Calculated properties

Q: What does DFT-HSE06 give for (212)-oriented NiSi contact on (001)-oriented silicon, with boron substituted for silicon at the interface (1.69×10¹⁴ atoms/cm²) (remark: an idealized interface; the same calculation in r2SCAN failed its lab check)?
A: The electron barrier is 0.95 eV and the hole barrier is 0.20 eV.

Q: What does r2SCAN with HSE06 band edges give for CoSi/Si (111), with S segregated at the interface (remark: this method failed its lab check)?
A: The electron barrier is 0.36 eV and the hole barrier is 0.76 eV.

Task: estimate the r2SCAN+rVV10 with HSE06 band edges result for TiN (001) in contact with wolframite-type ZnWO4 (010).
Answer: electron barrier 0.24 eV

Task: estimate the r2SCAN+rVV10 with HSE06 band edges result for CaTe (100) with a WSi2 (001) overlayer (remark: this method failed a lab check: a barrier's change between two metals on one substrate).
Answer: electron barrier 0.45 eV and hole barrier 1.57 eV

Task: estimate the r2SCAN with HSE06 band edges result for Rh2Sn on Ga2AsSb(001) (remark: this method failed its lab check).
Answer: electron barrier 0.19 eV and hole barrier 0.22 eV

Q: What does r2SCAN+rVV10 with HSE06 band edges give for Pd(001) on Al-ended LiAlO2(101) (γ-LiAlO2 structure)?
A: The electron barrier is 3.58 eV.

Q: What does r2SCAN with HSE06 band edges give for NiZn on diamond(110) (remark: this method failed its lab check)?
A: The electron barrier is 4.07 eV and the hole barrier is 1.23 eV.

Q: What does r2SCAN+rVV10 with HSE06 band edges give for Sn (100) in contact with fluorite-type BaF2 (111)?
A: The electron barrier is 3.52 eV.

Task: estimate the r2SCAN with HSE06 band edges result for Zr5Pb3/GaN (000-1) (remark: this method failed its lab check).
Answer: electron barrier 0.49 eV and hole barrier 2.67 eV

Task: estimate the r2SCAN with hybrid band edges result for the a-Zr0.9Sc0.1O1.95/4H-SiC heterojunction (remark: a learned potential made the glass; this method failed a lab check: barrier for electrons).
Answer: electron barrier 0.359 eV

Q: What does r2SCAN with HSE06 band edges give for SrSi/Si (110), with Ga segregated at the interface (remark: this method failed its lab check)?
A: The electron barrier is 0.49 eV and the hole barrier is 0.63 eV.

Q: What does r2SCAN with HSE06 band edges give for α-FeSi2/GaAs (100) (remark: this method failed a lab check: a barrier's change between two contacts on one III–V crystal; this method failed a lab check: a barrier's change between two nitrides or other such compounds on Si or Ge)?
A: The electron barrier is 0.84 eV and the hole barrier is 0.38 eV.

Task: estimate the r2SCAN with hybrid band edges result for amorphous Si0.9Sr0.1O1.9 on GaN (remark: a learned potential made the glass; this method failed a lab check: barrier for electrons).
Answer: electron barrier 4.001 eV

Task: estimate the r2SCAN+rVV10 with HSE06 band edges result for SrMg2N2 (0001) with a VB2 (10-11) overlayer (remark: this method failed a lab check: a barrier's change between two metals on one substrate).
Answer: electron barrier 2.25 eV and hole barrier 0.70 eV

Q: What does r2SCAN with hybrid band edges give for the a-Sn0.6Hf0.4O1.45N0.36/GaN heterojunction (remark: a learned potential made the glass; this method failed a lab check: barrier for electrons)?
A: The electron barrier is -0.119 eV.

Q: What does r2SCAN with hybrid band edges give for the a-Zn0.8Y0.2O1.1/GaN heterojunction (remark: a learned potential made the glass; this method failed a lab check: barrier for electrons)?
A: The electron barrier is -0.121 eV.